First-principles data

[PBEsol] MgSe₂ in No. 166, neutral Mg vacancy (V_Mg), 24-atom cell, Se-rich (remark: doubtful: the cell's symmetry or starting geometry may have kept it from a lower structure): formation energy = 1.2 eV
[HSE06] In₃Pd₂PtY₃ in No. 189, (101̄0) surface plane, 19.7 Å film (remark: doubtful): density of states within about 0.2 eV of the Fermi level = 0.557 states/eV per atom
[r²SCAN+D3(BJ)+SOC] RuMo₄Ti₃N₈ in No. 8, neutral N vacancy (V_N) (site 3 of 8), 32-atom cell: density of states within about 0.4 eV of the Fermi level = 0.384 states/eV per atom
[SOGGA] BiLiSrTe₃ in No. 11: volume = 31 Å³ per atom